{"formula": "Cu2MnGeS4", "sg": "Pmn21", "xc": "r2SCAN+rVV10", "density [g/cm³]": 4.23, "energy above competing phases [meV/atom]": 2, "cohesive energy [eV/atom]": 4.10, "experiment": "density 4.087 g/cm³ (orthorhombic, X-ray density)"}
{"formula": "MnReBr₆", "sg": "Imm2, no. 44", "xc": "r2SCAN+U+rVV10", "formation energy [eV per atom]": -0.69}
{"formula": "Ag2CrO4", "sg": "Fd-3m", "xc": "r2SCAN+U", "net magnetic moment [μB per atom]": 0.00}
{"formula": "KAs₂Te", "sg": "C2/c, no. 15", "xc": "r2SCAN+rVV10", "formation energy [eV per atom]": -0.52}
{"formula": "CaCoN", "sg": "P42/mmc", "xc": "r2SCAN linear response", "magnon bandwidth by linear response [meV]": 523, "Curie-Weiss temperature by linear response [K]": -733, "magnon speed by linear response [km/s]": 183.7}
{"formula": "LaCoN", "sg": "Cmcm, no. 63", "xc": "DFT-r2SCAN", "volume [Å³ per atom]": 17.2}
{"formula": "(H₃O)LiSO₄", "sg": "R3, no. 146", "xc": "G0W0 from r2SCAN", "least direct gap by G0W0 from r2SCAN [eV]": 9.35, "excess of the least direct gap over the band gap by G0W0 from r2SCAN [eV]": 0.06}
{"formula": "BaAu", "sg": "Fm3̄m, no. 225", "xc": "DFT-r2SCAN", "density [g/cm³]": 7.54, "cohesive energy [eV/atom]": 3.49, "states at Fermi level [per eV per atom]": 0.64}